| Crystal | Symmetry | Functional | Mixing enthalpy with respect to Fm-3m NiSi2 and Fm-3m CoSi2 [meV/atom] |
|---|---|---|---|
| CoNiSi4 | P4/mmm, no. 123 | RPBE | -34.49 |